Computed values

1. Ni1 Pd1 Pt2 Si4 (space group Pm): MACE-MPA-0 (machine-learned potential) (remark: without LO-TO splitting) highest Γ-point phonon frequency 390 cm⁻¹
2. Ag3Ni (space group Pm-3m): LDA average v_F 5.281 10⁵ m/s
3. Ti3AlN (space group Pm-3m), +1.5% biaxial strain in the (001) plane, other dimensions held: MACE-MPA-0 (machine-learned potential) strain energy per atom 6.532 meV per atom, average in-plane normal stress (+ tensile, − compressive) 4.753 GPa
4. As2 Ga1 In2 N1 (space group Cm): PET-OMat-S (machine-learned potential) (remark: without LO-TO splitting) highest Γ-point phonon frequency 531 cm⁻¹
5. Mn1 O4 Sn1 (space group Cmmm): revPBE (remark: doubtful: the gap is so narrow that the bands may be inverted) orientationally averaged effective hole mass (harmonic average) 2.330 m_0
6. Ag2 Ga1 Sr1 (space group R-3m): PBE E_form -0.29 eV atom⁻¹
7. Cr1 Mo1 Se6 (space group Pm), at 1.5 GPa: rVV10 volume per atom 26.9 Å3/atom
8. C (space group Fd-3m), -3% uniaxial strain along [001], other dimensions held: vdW-DF-cx calculated E_g^dir 5.149 eV [observed: unstrained C (diamond, Fd-3m): smallest direct gap 7.3 eV (Γ25'v to Γ15c)]